First-principles data

KAlS2(001) surface (C2/c), 10.1 Å film; GGA-PBEsol; CBM depth below vacuum 2.57 eV
AgZn3InS5 (P1), point defect Bi_S (site 2 of 10), 1 in 20; GGA-PBEsol; substitution energy 3.21 eV
Nb5Fe (Cmmm), (100) surface, 9.1 Å film; GGA-PBEsol; N(E) within ~0.2 eV of EF 1.107 states/eV per atom; electron spin polarization in an energy window around EF -0.91 %; largest atomic spin magnetic moment 0.935 μ_B
V6RhNi (Pm-3); HSE; theoretical band-gap energy 0.00 eV
TiNbSi (P-62m); r2SCAN+D3(BJ); ΔEf -0.76 eV per atom
BeZnS2 (I-42d), point defect Ga_Zn, 1 in 8; HSE (remark: doubtful: it includes the strain energy of another functional's geometry); substitution energy 2.12 eV
Ga7As5Sb2 (Cm), neutral As-on-Ga antisite (site 2 of 7), 42-atom cell, from the pure elements; SCAN+rVV10 (remark: doubtful: it includes the strain energy of another functional's geometry); formation energy E_f 2.04 eV
Zr6VGa2(10-10) surface (P-62m), 6.5 Å film; optB88-vdW; N(E) within ~0.2 eV of EF 1.526 states/eV per atom